Simulation summary

(0001) Pd₂Se₃Sn surface (P-3m1, trigonal), 5.0 Å film by HISS → calculated band gap Eg 0.00 eV
ordered Hf₀.₅Ti₀.₅Si₂ (Pmma, orthorhombic) by DFT-HSE06 → calculated band gap Eg 0.00 eV
LaY2B6 (R-3m) by DFT-r2SCAN → calculated band gap Eg 0.00 eV
Te₅V (Cmcm, orthorhombic) by HSE06+D3(BJ) → calculated band gap Eg 0.00 eV
CuGeHgNaS₄ (C2, monoclinic) by B3LYP → calculated band gap Eg 1.90 eV
(11-20) AuCoIn₂Sb₂ surface (R-3m, rhombohedral), 4.4 Å film by DFT-HSE06 → calculated band gap Eg 0.00 eV
CoHf₂N₂ (I4/mmm, tetragonal) by DFT-HSE06 → calculated band gap Eg 0.00 eV
ordered CuGa₂PSe₁.₅S₀.₅ (C2, monoclinic) by DFT-HSE06 → calculated band gap Eg 1.33 eV
Ta2WMoP4 (P-6m2), (11-20) surface, 4.9 Å film by DFT-r2SCAN → calculated band gap Eg 0.00 eV
(001) La₃PSe₂ surface (Immm, orthorhombic), 19.2 Å film by DFT-HSE06 → calculated band gap Eg 0.00 eV
CaPtAl (P4/nmm), (100) surface, 4.2 Å film by MS0 → calculated band gap Eg 0.00 eV
W7Ag (Cmmm) by vdW-DF3-opt2 → calculated band gap Eg 0.00 eV
(010) C₄HfMoNb₂ surface (C2/m, monoclinic), 7.9 Å film by DFT (LDA) → calculated band gap Eg 0.00 eV
CdTiN2 (Pna21) by DFT-HSE06 → calculated band gap Eg 3.07 eV
Nb2Mo2O11 (R-3m), sheet, 2 layers by MS2 → calculated band gap Eg 2.56 eV
Co4CuAl5 (P4/mmm) by DFT-PBEsol → calculated band gap Eg 0.00 eV